When a neutral vacancy on the indium sublattice (VIn) (site 1 of 5) in Ba2AgIn7 in P-4m2 (30-atom supercell) is calculated with rev-vdW-DF2, the density of electronic states g(E) within roughly 0.4 eV on either side of the Fermi level is 0.441 states/eV per atom.
When a neutral Pt vacancy in Pt6ZnSb in Fm-3m (32-atom cell) is calculated with r²SCAN+rVV10, the density of electronic states g(E) within roughly 0.4 eV on either side of the Fermi level is 0.501 states/eV per atom.
When oxygen substituting for nitrogen (ON) (next to 1 Hf, 1 Ti and 4 Zr) in HfZr3TiN5 in I4mm (dopant: O, 4%) is calculated with r2SCAN meta-GGA, the density of electronic states g(E) within roughly 0.4 eV on either side of the Fermi level is 0.362 states/eV per atom.
When a neutral indium antisite on the tin site (InSn) in Rh6In3B2Sn2 in P-62m (26-atom supercell) is calculated with optB88-vdW, the density of electronic states g(E) within roughly 0.4 eV on either side of the Fermi level is 0.382 states/eV per atom.